Calculated properties

Compound; System; Functional; Remark; Number of free electrons per dopant atom
Ge (Fd-3m) with As on 0.463% of the Ge sites (2.0×10²⁰ cm⁻³); periodic array of neutral dopants, at the undoped r2SCAN lattice, no spin-orbit coupling, conduction band edge taken at L; LAK on r2SCAN geometries; not checked against measurements; 1